Calculated properties

Compound	Symmetry	Case	Theory	Remark	Result
O vacancy with added 2 H near the interface of SiO2 on Si(001) (model 2)	-	0.2 angstroms inside the SiO$_{2}$ (amorphous) from interface 1	DFT-HSE06	one site in one model; one charge is only metastable; this method missed its lab check	+2/+1 trap level above the silicon valence band edge -0.35 eV; +2/0 trap level above the silicon valence band edge -1.01 eV; +1/0 trap level above the silicon valence band edge -1.67 eV
amorphous In-Ga-Zn oxide (In:Ga:Zn = 2:1:2)	-	O atom (bonded to 2 In and 1 Zn; 3.86 Å from the defect) at an O vacancy (charge +2; the missing O was bonded to 1 In, 1 Ga and 1 Zn; nearest metals Ga at 1.9 Å, Zn at 2.0 Å, In at 2.6 Å, Ga at 3.3 Å and Ga at 3.3 Å)	LAK on r2SCAN geometries	such values missed their lab check; a learned potential made the glass; includes a lasting rearrangement of the glass	NQCC C_Q for ¹⁷O -3.89 MHz
gaseous Ge(OH)3	-	name: trihydroxogermanium	G0W0@ωB97X-D3(BJ)//ωB97X-D3(BJ)	not checked against measurements	ionization energy of occupied level 7, counted from the highest, degenerate levels grouped 14.6 eV; ionization energy of occupied level 8, counted from the highest, degenerate levels grouped 17.2 eV; ionization energy of occupied level 9, counted from the highest, degenerate levels grouped 19.2 eV; ionization energy of occupied level 10, counted from the highest, degenerate levels grouped 30.8 eV; ionization energy of occupied level 11, counted from the highest, degenerate levels grouped 31.5 eV
zirconium silicate (ZrSiO$_{4}$)	#141	point defect B$_{\mathrm{Zr}}$	DFT-r2SCAN	-	r$_{min}$(B–O), charge state q = -1 1.38 angstrom; B off-site displacement, q = -1 1.42 angstrom
monoclinic hafnium oxide	#14	Sr$_{\mathrm{Hf}}$-Ta$_{\mathrm{Hf}}$ complex, charge 0, spin 1/2, about C1 symmetry, nucleus: Sr with 7 O at 2.32 to 2.47 Å, part of the defect, 2.37 Å from the atom with the most spin	PBEsol on HSE06 geometries	-	N↑ − N↓ in the atom's Voronoi cell 0.018 electrons
α-quartz silica	#154	Mg$_{\mathrm{Si}}$-Li$_{\mathrm{i}}$ complex, charge +1, spin 1, about C2 symmetry, nucleus: O with 2 Si at 1.60 to 1.63 Å, 2.5 Å from the atom with the most spin, mean of 2 alike	DFT-HSE06	the ground state is unsure	p contribution to the site's PAW-sphere spin magnetisation 0.057 electrons
bare Si(001)-2×1	-	band of the wag of GeH2 bonded to two Ge (one mode per cell) at the reacting site after the step Ge2H6(g) → Ge2H5* + H* (at the two atoms of one dimer (bare Ge and bare Ge)), cell covering 2.4 square nanometres	rev-vdW-DF2	not checked against measurements; the product may have lower forms	IR intensity per cell with the field normal to the surface 5.1 km/mol
a-Al$_{3}$O$_{3}$N	-	reaction Al-O + NH3 → Al-NH2 + H-O of one molecule with one Al-O bond, one site chosen for a low TS energy: bond length 1.98 Å, Al under attack bound to 4 O and 1 N, departing O bound to 3 Al at 89° and 138° from the bond	transition-state theory on r2SCAN+rVV10	not checked against measurements; a learned potential made the glass; other bonds change too; may be several orders of magnitude too high; the search is unsure in glasses with a metal; rough, as the saddle's unstable mode wasn't resolved; the attacked bond doesn't fully break; a higher saddle may lie on the way; no tunnelling or back reaction	log₁₀ of the pseudo-first-order rate constant per bond in s⁻¹, in equilibrium with gas at 1 bar and 25 °C -13.3
an antiparallel bilayer of Bi2SeTe2 midway between AbCaB CbAcB and AbCaB AcBaC stacking	-	sites lettered from the bottom, anions in capitals	r2SCAN+rVV10	not checked against measurements	energy relative to AbCaB CbAcB stacking 25.59 meV per unit cell; interlayer separation measured between the facing planes of atoms 3.327 angstrom
otherwise clean GaN(10$\bar{1}$0) with one Al atom in the nearest like top site that isn't bonded to the site	-	reaction NH3(g) + CH3* → NH2* + CH4(g) (exchange with a surface group; the molecule's H atom bonds to the surface group's C atom, and the rest of the molecule stays on the surface) at a surface Ga atom, H on an adjacent N, 1.32 nm² surface cell	RPBE//r2SCAN+rVV10	not checked against measurements	adsorption energy of the reactant before it reacts (negative values mean binding) -1.36 eV; energy of reaction between isolated reactants and isolated products -0.76 eV; reaction energy excluding product desorption (separated reactants to adsorbed products) -0.17 eV
clean (001) face of TiSi$_{2}$ in the C54 structure	-	N atom (bonded to C and Ta) of intact adsorbed Ta(NtBu)(NEt2)3, 0.64 nm⁻² coverage	r2SCAN on r2SCAN+rVV10 geometries	the thin slab distorts; the surface is metastable, as it has a lower form; partly dissociated, with a bond stretched by over 18%; at best metastable, as a reacted form is lower; a bond of the surface opens	Q$_{Bader}$ of N (ground state) -1.22 e; Bader charge on N in the core-hole state, including the charge of the hole -1.14 e; increase in the adsorbate's Bader electron population with the core hole (an overestimate of the charge transfer) 0.76
rutile TiO2	P42/mnm	Ir on Ti's site, net spin 2 μB at charge +3 and 3 μB at charge +2	HISS	the spin is unsure; the carrier changes its orbital on the way; depends on the cell's size; such barriers missed their lab check, and real ones can be far lower	Marcus barrier for electron capture in charge state +3 2.01 eV